First-principles data

We ran r2SCAN on GaIrB$_{2}$O$_{6}$ [R$\bar{3}$] and found that its density is 7.06 g/cm³, its energy above competing phases is 62 meV/atom and its cohesive energy is 5.86 eV/atom.